First-principles data

- Sr2CrMnO5 [Ima2]: r²SCAN maximum site-projected spin moment 3.940 μB
- Ru4PdNi3Si4 [Pm]: r²SCAN a-axis length 5.234 Å, lattice constant b 3.932 Å, unit-cell edge length c 7.247 Å, crystallographic density D$_{x}$ 8.928 g cm⁻³, nearest-neighbor distance averaged over all atoms 2.362 Å, conventional unit cell angle β 94.70 °
- Ga4P3N [Cm], +2.4% biaxial strain in the (010) plane: SevenNet-l3i5 (machine-learned potential) average volume per atom 19 Å^3/atom
- Pd$_{2}$Cd [P6$_{3}$/mmc]: GGA-PBE enthalpy of formation -0.2 eV/atom